Computed values

Task: estimate the r²SCAN result for Li4Ag4Se3S in Cm.
Answer: mean distance from S to its 7 nearest neighbours 2.514 Å and mean distance from Se to its 7 nearest neighbours 2.614 Å

Q: What does r²SCAN give for Li4Ag4SeS3 in Cm?
A: The mean distance from S to its 7 nearest neighbours is 2.512 Å and the mean distance from Se to its 7 nearest neighbours is 2.606 Å.